Calculated properties

w-BN [P63mc] by LDA -> hole eff. mass (directional harmonic avg.) 0.700 m_e